DFT results

According to transition-state theory on HSE06-D3(BJ)//r²SCAN+rVV10, B2H6 adsorbed on dried amorphous SiO2, with strained, exposed Si and 1.4 free OH per nm² (1.45 nm² cell, gas at 10 Pa) (remark: not checked against measurements; one patch of a glass that a learned potential made; the slab has a lower form) has a base-10 logarithm of the equilibrium fractional coverage of the intact adsorbate at 250 °C, without reactions of -6.4.
According to RPBE + Boltzmann transport, Au2TiAl [Fm-3m, No. 225] (remark: the same calculation in r2SCAN missed its lab check; the phonons aren't converged; the lattice has imaginary phonons at 295 K in one or more functionals; the mean free path is too short for Boltzmann transport to be reliable) has an EMFP at 295 K (ρλ product / phonon-limited resistivity) of 2.57 nm and a current-weighted electron MFP at 295 K of 2.77 nm.
According to r²SCAN+rVV10, an orthorhombic (Pca2_1) Hf0.5Zr0.5O2(111) ferroelectric capacitor with Ti(0001) electrodes at zero bias (6 cation layers, ordered alloy, hcp Ti strained to match the film, abrupt interfaces, single domain, polarization referenced to cubic fluorite) (remark: not checked against measurements) has an average out-of-plane polar cation–anion displacement in the bulk of 0.17 Å.
At the CCSD(T)//ωB97X-D3(BJ) level, SeO2(OH) → SeO2 + OH (gas phase) (remark: not checked against measurements) shows a bond dissociation energy (BDE) at 0 K of 0.93 eV.
According to HISS, Pt on Si's site next to interstitial H in diamond cubic Si [Fd-3m] (net spin 0 μB at charge +1 and 1 μB at charge 0) (remark: this method missed its lab check) has an ε(+/0) − Ev of 0.44 eV and an Ec − ε(+/0) of 0.99 eV.
At the RPBE//rev-vdW-DF2 level, the bond scission of adsorbed CH2CHCHC that gives CHCHCHC* and H* on iridium (111) (remark: not checked against measurements) shows a reaction energy with each species adsorbed separately of 0.05 eV.
At the B2GP-PLYP-D3(BJ)//ωB97X-D3(BJ) level, the gas-phase dissociative ionization e⁻ + VO(OMe)2 → VO(OMe)⁺ + OCH3 + 2 e⁻ (remark: not checked against measurements) shows a 0 K thermochemical threshold energy of 11.88 eV.
According to scalar-relativistic r²SCAN, a pair of neutral Ar and Kr atoms in vacuum (lowest-energy state found, zero impact parameter, as a function of c.m. collision energy) (remark: this method missed its lab check on noble gases' repulsion below 80 eV) has an apsis of the collision at 1 eV of 2.553 Å, an apsis of the collision at 3 eV of 2.228 Å, an apsis of the collision at 10 eV of 1.844 Å, an apsis of the collision at 30 eV of 1.464 Å, an apsis of the collision at 100 eV of 1.082 Å and an apsis of the collision at 300 eV of 0.795 Å.
According to HSE06 on r²SCAN geometries, an O atom (bonded to 2 In and 1 Ga; 3.88 Å from the defect) at interstitial H (charge -1; as a hydroxyl; nearest metals Ga at 2.3 Å, In at 2.5 Å, In at 2.8 Å, In at 3.1 Å and In at 3.4 Å) in amorphous indium gallium oxide with an atomic In:Ga ratio of 1:1 (remark: such values missed their lab check; a learned potential made the glass; metals trap two of the electrons, and in HSE06 such forms are almost never as stable as charge +1; includes a lasting rearrangement of the glass) has a ¹⁷O NMR quadrupolar coupling parameter C_Q of 4.82 MHz.
At the r2SCAN level, Ta2N [P-3m1] (remark: not checked against measurements) shows a fraction of the Fermi surface area on open sheets of 89 % and a contribution of closed electron sheets to the total Fermi surface area of 11 %.
According to r2SCAN, Sc3RuC4 [Immm, No. 71] (crystal structure from r²SCAN, cell edges a, b, c in order of increasing length) (remark: the lattice has imaginary phonons at 295 K in one or more functionals) has a Sharvin conductance per unit area through the (111) plane of 0.368 ×10¹⁵ S/m².
According to one-shot HSE06 on r²SCAN+rVV10 orbitals and geometries, an unsupported (112) nanosheet comprising 10 cationic layers of t-Hf0.5Zr0.5O2 (P42/nmc) (3.6 x 3.6 x 5.2 Å reference cell for hkl, interleaved Hf and Zr planes, uncovered surfaces) (remark: not checked against measurements; it may have no barrier to the lower form; only metastable; the k-mesh can miss a band edge) has an electron affinity from the bulk CBM, averaged over both surfaces of 1.88 eV.
At the r2SCAN level, Mo_Al at the Σ3 (112)[1-10] STGB in CsCl-type NiAl (Al-site substitution, d = 1.3 Å from the GB plane, GB area per solute 0.80 nm²) (remark: not checked against measurements) shows an E_seg vs. substitutional solute in bulk NiAl (E_seg < 0: segregation favored) of -0.27 eV.
According to HSE06, carbon-site boron (BC) in 4H-SiC (at the 2a Wyckoff position with 4 Si nearest neighbours, average distance 1.89 Å) (remark: a charge may not be stable; not checked against measurements) has a ZPL (e⁻ capture at q = 0) of 2.54 eV, a structural relaxation energy after a defect of charge 0 captures an electron of 0.41 eV, an average phonon energy for electron capture in charge state 0 of 87 meV, a HR factor S, lower limit (e⁻ capture, charge state 0) of 4.7, a classical electron capture barrier ΔEb (initial charge 0) of 2.76 eV and a PL peak position for radiative electron capture by the 0 charge state of 2.13 eV.
According to ωB97M-V without VV10//ωB97X-D3(BJ), gaseous Te(SH)2 (name: bis(sulfanyl)tellurium) has a dipole moment of 0.49 D.
At the harmonic transition-state theory on r²SCAN+rVV10//rev-vdW-DF2 level, the reaction Ti(CH3)CpCl2* + H* → TiCpCl2* + CH4* on Al-terminated γ-TiAl(110) (remark: the same calculation in rev-vdW-DF2 missed its lab check on barriers; the energy of spin polarization is rev-vdW-DF2's; the barrier may be far too high, as the path may not begin at the reactant's lowest pose; the slab's lower magnetic state isn't used) shows a log10 of the reverse rate constant in s⁻¹ at 300 °C, per site at unit coverages of -8.8.